## Hf2PSe(11-20) slab (R3m), 5.4 Å thick layer
r2SCAN+rVV10 results
work function Φ: 3.75 eV